{"formula": "ZrWSn2S8", "sg": "C2/m", "xc": "r²SCAN+D3(BJ)-ATM", "energy of formation [eV per atom]": -0.85}
{"formula": "Ga₃AlN₃P", "sg": "R3m, rhombohedral", "xc": "MACE-MPA-0 (machine-learned potential)", "energy of formation [eV per atom]": -0.47}
{"formula": "Ba₂ZrS₂Te₂", "sg": "I4/mmm, tetragonal", "xc": "DFT-HSE06", "remark": "doubtful: it includes the strain energy of another functional's geometry", "energy of formation [eV per atom]": -1.94}
{"formula": "KYO2", "sg": "P63/mmc", "xc": "DFT-HSE06", "remark": "doubtful: it includes the strain energy of another functional's geometry", "energy of formation [eV per atom]": -2.85}
{"formula": "NaHSeO₄", "sg": "I-4, tetragonal", "xc": "DFT-HSE06", "energy of formation [eV per atom]": -0.73, "measured": "NaHSeO4 (phase not stated): formation enthalpy = -821.4 kJ/mol (298 K)"}
{"formula": "SrPb₅Te₆", "sg": "C2/m, monoclinic", "xc": "DFT-HSE06", "energy of formation [eV per atom]": -0.71}
{"formula": "GaPOS₃", "sg": "P1, triclinic", "xc": "r²SCAN+rVV10", "energy of formation [eV per atom]": -0.97}
{"formula": "KAg₂RhF₆", "sg": "R-3, rhombohedral", "xc": "DFT (LDA)", "remark": "doubtful: it includes the strain energy of another functional's geometry", "energy of formation [eV per atom]": -1.64}
{"formula": "Ti3TaC", "sg": "Pm-3m", "xc": "N12", "energy of formation [eV per atom]": -0.23}
{"formula": "Ti₃MnAu₈", "sg": "Immm, orthorhombic", "xc": "MACE-MPA-0 (machine-learned potential)", "energy of formation [eV per atom]": -0.36}
{"formula": "ordered In₀.₅Ga₀.₅P₀.₂₅As₀.₇₅", "sg": "P3m1, trigonal", "xc": "DFT-r2SCAN", "energy of formation [eV per atom]": -0.37}
{"formula": "Pt₂Te₂ClF₃", "sg": "P1, triclinic", "xc": "GAM", "remark": "doubtful: it includes the strain energy of another functional's geometry", "energy of formation [eV per atom]": -1.06}
{"formula": "Zr₃Mo₂", "sg": "R-3m, rhombohedral", "xc": "DFT-HSE06", "energy of formation [eV per atom]": -0.01}
{"formula": "AgAlO2", "sg": "Pna21", "xc": "r²SCAN+D3(BJ)", "remark": "doubtful: it includes the strain energy of another functional's geometry", "energy of formation [eV per atom]": -2.15}
{"formula": "Cd3Y6Al2In", "sg": "Immm", "xc": "PET-OMat-S (machine-learned potential)", "energy of formation [eV per atom]": -0.42}
{"formula": "Cd3Pt4Zn", "sg": "I4/mmm", "xc": "DFT-PBEsol", "energy of formation [eV per atom]": -0.37}
{"formula": "SrCuPF", "sg": "P4/nmm", "xc": "DFT-r2SCAN", "energy of formation [eV per atom]": -1.98}
{"formula": "NbCoGe", "sg": "P6₃mc, hexagonal", "xc": "SevenNet-l3i5 (machine-learned potential)", "energy of formation [eV per atom]": -0.42}
{"formula": "ordered Sc₂Mo₀.₅W₀.₅N₄", "sg": "F222, orthorhombic", "xc": "r²SCAN+SOC", "energy of formation [eV per atom]": -1.31}
{"formula": "Nb2Mo2SSe7", "sg": "P3m1", "xc": "r²SCAN+rVV10", "energy of formation [eV per atom]": -0.89}
{"formula": "Ta5Nb3AlGaGe2", "sg": "P1", "xc": "PET-MAD-S 1.6 (machine-learned potential)", "energy of formation [eV per atom]": -0.36}
{"formula": "ScZn₄Al", "sg": "F-43m, cubic", "xc": "DFT-PBEsol", "energy of formation [eV per atom]": -0.14}
{"formula": "NaLi₂Ac₃Sb₃H₃", "sg": "R3, rhombohedral", "xc": "PBEsol+SOC", "remark": "doubtful: it includes the strain energy of another functional's geometry", "energy of formation [eV per atom]": -0.83}
{"formula": "LaAlSi", "sg": "P-6m2, hexagonal", "xc": "RPA@r²SCAN", "remark": "doubtful: it includes the strain energy of another functional's geometry", "energy of formation [eV per atom]": -0.72}